Q: What does DFT-HSE06 give for Er on Si's site in diamond cubic Si (Fd-3m) (charge -1, Er relaxed off the site) (remark: from a small supercell, whose images affect the defect strongly)?
A: The distance r(Er–Si) to the 3 nearest Si atoms adjacent to Er or to its site before relaxation is 2.76 Å and the erbium–silicon separation for the 4th closest Si in the combined coordination environment of Er and its unrelaxed site is 2.86 Å.